DFT results

compound; space group; method; heat of formation [eV/atom]
VMo2B2; P4/mbm; r2SCAN meta-GGA; -0.62